intermetallic RuCo₂PtAl₄ (P4/mmm) | r2SCAN meta-GGA | atomic volume: 12.6 Å3/atom